Calculated properties

1. Ba₄CuMnSi₆ (Fmm2): r²SCAN (remark: not the ground state) net moment 0.35 μB/atom